hybrid DFT (HSE06) predicts that Ba1 O6 Sn1 Sr1 Ti1 (space group Pmmm, #47) (remark: doubtful: it includes the strain energy of another functional's geometry) has a mixing energy relative to Ba2TiSnO6 and Sr2TiSnO6 in the P4/mmm structure of 2.224 meV per atom.